First-principles data

At the r2SCAN+rVV10 level, the reaction O-Si(SiCl3)Cl2* + H2O2 → O-Si(SiCl3)Cl(OOH)* + HCl (co-reactant's ligand exchange; following O-H* + Si2Cl6 → O-Si(SiCl3)Cl2* + HCl; the grafted Si is bonded to one O of the surface; SiCl3 = trichlorosilyl) on α-cristobalite SiO2(101) slab with 4.9 single Si–OH groups per square nanometer of surface (computational cell spanning 1.63 nm^2) shows a Si–O interatomic distance for the new bond in the product structure of 1.65 Å.